First-principles data

Formula, Symmetry, System, Functional, Ionization energy [eV]
Bi₂S₄Sb₄Te₅, Cm, "ultrathin sheet, layer number N = 1", PBEsol+D3, 5.08
AsIn₃SSe₂, Pmn2₁, "(100) slab, d_slab = 10.3 Å", GGA-PBEsol, 5.33
Al₃AsInSb₃, Cm, "(010) slab, d_slab = 10.8 Å", DFT-LDA, 5.03
AlGa₂Sb₃, P6₃mc, "(101̄0) slab, d_slab = 11.2 Å", HSE06 hybrid DFT, 4.96
Cl₃HgTl, Pnma, "(100) slab, d_slab = 9.1 Å", GGA-PBEsol, 6.71
InS, -, "substitutional Ga impurity at the In site in a sheet, substitution level 1/18", GGA-PBEsol, 6.32
ordered AlAs₀.₆Sb₀.₄, R3m, "(112̄0) slab, d_slab = 4.1 Å", DFT-LDA, 5.64
Cs2MgCl4, I4/mmm, "(100) surface, 10.1 Å film", MS-PBEl, 5.64